Simulation summary

[r²SCAN] fcc Cu(111) / Hf-terminated CuAl2-type Hf2Si(110) junction, bottom-up sequence, lattice matching 13:3 (surface cells), largest strain 0.9%, in-plane rotation of close-packed rows 11° per successive crystal (remark: an idealized interface): interlayer spacing (between the lower Cu and the upper Hf2Si) = 0.61 Å, shortest Cu-Si distance (between the lower Cu and the upper Hf2Si) = 2.33 Å, shortest Cu-Hf distance (between the lower Cu and the upper Hf2Si) = 2.67 Å
[RPBE//rev-vdW-DF2] CH3C adlayer on Si-terminated C54-TiSi2(111), 1.36 nm² of surface per periodic cell (remark: not checked against measurements; the surface itself rearranges; lies above a mixture of thinner and denser layers in rev-vdW-DF2): mean formation energy per adsorbate (5.9 per nm², against CH4(g) and H2(g)) = 2.68 eV
[PBEsol ΔSCF on r2SCAN+rVV10 geometries] adsorbate-free (111) surface of CoSi2 with Si/Co/Si as its top three atomic layers, N atom (bonded to 2 C and Zr) of intact adsorbed Zr(NEtMe)4, surface coverage 0.91 nm⁻² (remark: its lab check passed, but had no case like this; the hole is probably overscreened in this small cell): core-level N 1s binding energy (from the Fermi level, calibrated to one measured line) = 398.16 eV
[r²SCAN] tetragonal SnO2 (P42/mnm) doped with 8.6×10²⁰ cm⁻³ Hf (3.12% of the Sn sites), non-SOC calculation, ordered array of neutral impurities, host at its undoped r2SCAN lattice constants (remark: not checked against measurements): number of free carriers per dopant in the host's bands = 0.00
[LAK on r2SCAN geometries] tetragonal SnO2 (P42/mnm) doped with 8.6×10²⁰ cm⁻³ Sb (3.12% of the Sn sites), non-SOC calculation, ordered array of neutral impurities, host at its undoped r2SCAN lattice constants (remark: the same calculation in HSE06 missed its lab check): optical effective mass along c (undoped host with as many electrons in rigid bands) = 0.335 m_e, optical effective mass perpendicular to c (undoped host with as many electrons in rigid bands) = 0.409 m_e
[RPBE on rescaled r2SCAN geometries] Al in Fm-3m, #225, pair of substitutional manganese (replacing aluminum) and interstitial nitrogen atoms, supercell with 108 lattice sites (remark: not checked against measurements; takes r2SCAN's k-mesh correction, which is too large for this functional; may not be converged with the k-mesh): binding energy (of the most stable configuration found, positive if they attract) = 0.078 eV
[RPBE on rescaled PBEsol geometries] NiAl in Pm-3m, (6 -1 1) surface, unreconstructed, vicinal to Al-ended (100), lowest-energy edge termination in PBEsol at midway chemical potentials, whose least coordinated atom is Al with 7 neighbours, with 1 fewer Al atom per period than the crystal and its terraces would have (remark: not checked against measurements): surface energy (chemical potentials midway between the pure elements' limits) = 1.9 J/m²
[r2SCAN+rVV10] polar o-ZrO2 with 6.25% of the cations replaced by Ti, (111)-oriented film, ε = -1% (biaxial), one Zr30Ti2O64 special quasirandom structure, monodomain, x1 along the long cell axis, x3 along P referenced to fluorite (remark: not checked against measurements): piezoelectric constant d33,f of a clamped film (along its normal) = -2.52 pm/V
[HISS] diamond cubic Si in Fd-3m, #227, substitutional germanium dopant complexed with a hydrogen interstitial defect, total spin moment of 0 μB in the +1 charge state and 1 μB in the 0 charge state (remark: one charge is never the lowest (negative U); such values missed their lab check): emission width at 0 K (electron capture at charge +1) = 0.07 eV, emission width at 0 K (hole capture at charge 0) = 0.10 eV
[LDA] zinc blende Al0.75Sc0.25N with Hf on 12.5% of the cation sites and compensating vacancies on 4.17% of the cation sites, stress-free, one quasi-random Al28Sc12Hf6N48 cell (remark: not checked against measurements): lattice constant a = 4.541 Å
[rev-vdW-DF2] one V atom on suspended single-layer 1H-NbS2 with two vertically aligned S vacancies, one per face (remark: not checked against measurements): barrier to pass through the sheet from where it lands = 1.83 eV
[ωB97M-V//ωB97X-D3(BJ)] gas-phase dissociation Ru(acac)(CO)⁺ → Ru(acac) + CO⁺, acac: acetylacetonato (remark: not checked against measurements; a ground state's spin is unsure): dissociation energy at 0 K = 9.36 eV
[transition-state theory on rev-vdW-DF2//r2SCAN+rVV10] bare TiN(100), reaction OctSH → C8H17S* + H* (by S-H scission, on the surface's metal atoms; OctSH = 1-octanethiol), 1.78 nm² cell, gas at 10 Pa (remark: this method missed its lab check on sticking probabilities; a structure isn't fully relaxed; crowded by its periodic images): Arrhenius activation energy of the reaction from the adsorbed state (250 °C) = 0.59 eV, log10 of the rate constant of the reaction from the adsorbed state in s⁻¹ (250 °C) = 7.4, log10 of the reverse rate constant in s⁻¹ (250 °C) = 5.4, log10 of the reaction probability per collision (250 °C) = -0.3
[optB88-vdW//rev-vdW-DF2] Al(CH3)Cl2* → AlCl2* + CH3* on Al-terminated Al3Ta(110) (remark: this method puts whole depositions too far uphill): reaction energy (each species adsorbed separately) = 0.65 eV
[a collision-limit estimate on PBE0-D3(BJ)] gas-phase reaction InMe2(NHtBu) → InMe2 + NHtBu (remark: not checked against measurements): log10 of an upper bound on the high-pressure rate constant in s⁻¹ (200 °C) = -10.9, log10 of an upper bound on the high-pressure rate constant in s⁻¹ (300 °C) = -5.5, log10 of an upper bound on the high-pressure rate constant in s⁻¹ (400 °C) = -1.7
[optB88-vdW//rev-vdW-DF2] scission of chemisorbed SiCl into Cl and Si adatoms on Si-terminated Mo3Si(110) (remark: not checked against measurements): reaction energy (each species adsorbed separately) = -0.07 eV
[LAK on r2SCAN geometries] a-InGaZnO4 (low density, 5.24 g/cc), O atom (bonded to 1 Ga and 2 Zn; to 1 In, 1 Ga and 2 Zn without the defect; 3.18 Å from the defect) at an O vacancy (charge +2; the missing O was bonded to 2 In and 2 Zn; nearest metals In at 2.4 Å, Zn at 2.4 Å, Zn at 2.5 Å, In at 2.7 Å and Ga at 3.4 Å) (remark: such values missed their lab check; a learned potential made the glass): quadrupole coupling C_Q of ¹⁷O = 4.22 MHz
[LAK on r2SCAN geometries] amorphous In-Ga-Zn oxide (In:Ga:Zn = 1:3:6), H atom (neighbours Ga at 1.70 Å (which has 3 O), Zn at 1.78 Å (3 O); nearest O at 2.63 and 2.76 Å) at an O vacancy holding one H (charge +1; as H on metal; the missing O was bonded to 1 In, 1 Ga and 2 Zn; nearest metals Ga at 1.9 Å, Zn at 2.0 Å, Zn at 2.4 Å, In at 2.8 Å and Zn at 3.6 Å) (remark: such values missed their lab check, which had only other elements; a learned potential made the glass): quadrupole coupling C_Q of ²H = 0.051 MHz, field-gradient asymmetry η = 0.57
[PBEsol on r2SCAN+rVV10 geometries] rutile TiO2 supercell (8 formula units) containing 1 interstitial H plus 1 Al substituting for Ti, lowest-energy configuration in the search, zero-stress geometry, symmetry P1, a ≤ b along the parent rutile axes (remark: this method missed its lab check): optical permittivity along a = 6.41, optical permittivity along b = 6.50, optical permittivity along c = 7.49
[r²SCAN] alpha-quartz SiO2, silicon-site carbon complexed with a lithium interstitial defect, charge +1, atom: Li with 4 O at 1.95 to 2.03 Å and 1 C at 2.50 Å, part of the defect: Bader charge of Li (ground state) = 0.87 e
[r2SCAN+rVV10] fluorinated (111) facet of bixbyite Y2O3 carrying 3.1 F per square nanometre, reaction Y* + 3 F* + 3 Al(CH3)3(g) → Y vacancy + Y(CH3)3(g) + 3 AlF(CH3)2(g) at a top Y atom (originally bonded to 3 O and 3 F), simulation cell with a 1.94 nm² cross-section parallel to the surface (remark: this method missed its lab check on which materials etch): overall reaction energy per atom removed = 10.53 eV
[transition-state theory on r2SCAN+rVV10] amorphous Al2O3 with 7.2×10¹⁴ OH/cm², trimethoxy(phenyl)silane adsorbed, at a gas pressure of 10 Pa, in a 2.22 nm² simulation cell (remark: not checked against measurements; one patch of a glass that a learned potential made; the slab has a lower form): log10 of the equilibrium fractional coverage by the intact molecule, ignoring reactions (250 °C) = -1.9
[PBEsol ΔSCF on r2SCAN+rVV10 geometries] bare RuAl(110) surface, C atom (bonded to 3 H and N; one of 8 alike) of intact adsorbed Zr(NMe2)4, surface coverage 1.00 nm⁻² (remark: not checked against measurements): core-level C 1s binding-energy shift (relative to C bonded to 3 H and N in gaseous Zr(NMe2)4, after adding the adsorbate-free surface's work function) = -0.57 eV
[LDA] polar o-Hf0.5Zr0.5O2 with 6.25% of the cations replaced by Ge, (111)-oriented film, ε = -2% (biaxial), one Hf15Zr15Ge2O64 special quasirandom structure, monodomain, x1 along the long cell axis, x3 along P referenced to fluorite (remark: not checked against measurements): piezoelectric constant e33 = -2.52 C/m², piezoelectric constant e31 = -1.80 C/m², piezoelectric constant e32 = -2.18 C/m², piezoelectric constant e15 = -0.27 C/m², piezoelectric constant e24 = 0.99 C/m²
[ωB97M-V//ωB97X-D3(BJ)] reactant complex of the gas-phase abstraction Ti(N(CH3)2)3Cp + H → Ti(CH3NCH2)(N(CH3)2)2Cp + H2, spin-1/2 state (remark: not checked against measurements): enthalpy at 298 K relative to the separated reactants = 1.2 kJ/mol
[optB86b-vdW on r2SCAN geometries] MoC in P-6m2, #187, aluminum diffusing by the vacancy mechanism, at a C lattice site with a paired C vacancy, rich limits bounded by the pure elements or by spontaneously forming vacancies, no competing compounds included (remark: the same calculation in r2SCAN missed its lab check; an upper bound; diffusion in real samples may be far faster): activation energy of diffusion with equilibrium vacancies (Mo-rich) = 3.60 eV, activation energy of diffusion with equilibrium vacancies (C-rich) = 4.05 eV
[r²SCAN] HfSiO4 in I4_1/amd, #141, silicon on the hafnium site, charge -2, atom: O with 1 Si at 1.59 Å and 1 Hf at 2.06 Å, 2.6 Å from the defect: Bader charge of O (ground state) = -1.47 e, change in the Bader charge of O (from the perfect crystal) = 0.01 e
[PBEsol] polar o-Hf0.5Zr0.5O2 with 6.25% of the cations replaced by Ce, (001) thin film, in-plane biaxial strain -3%, one Hf15Zr15Ce2O64 quasirandom supercell, homogeneous ferroelectric switching with the path passing through the tetragonal polymorph (remark: the same calculation in r2SCAN+rVV10 missed its lab check; real films switch at far lower fields): intrinsic coercive field from the path's steepest slope (forward) = 12.4 MV/cm, intrinsic coercive field from the path's steepest slope (backward) = 11.9 MV/cm
[transition-state theory on CCSD(T)//PBE0-D3(BJ)] gas-phase reaction Ga(vinyl)3 → GaH(vinyl)2 + C2H2 (remark: not checked against measurements): log10 of the high-pressure rate constant in s⁻¹ (200 °C) = -11.0, log10 of the high-pressure rate constant in s⁻¹ (300 °C) = -6.6, log10 of the high-pressure rate constant in s⁻¹ (400 °C) = -3.5
[CCSD(T)//PBE0-D3(BJ)] gas-phase reaction [ZnCl(NEt2)]2 → 2 ZnCl(NEt2) (remark: not checked against measurements): dissociation enthalpy at 298 K = 194.0 kJ/mol
[B2GP-PLYP-D3(BJ)//ωB97X-D3(BJ)] vapor-phase Si(SiH3)Cl2 splitting into neutral SiCl2 and SiH3 fragments (remark: not checked against measurements): bond dissociation energy at 0 K = 1.58 eV
[PBE0-D3(BJ)] gas-phase reaction Ti(tBu)(NMe2)3 → TiH(NMe2)3 + Me2C=CH2 (remark: not checked against measurements): activation enthalpy at 298 K (one step) = 150.9 kJ/mol, activation entropy at 298 K and 1 bar (one step) = -4 J/(mol K)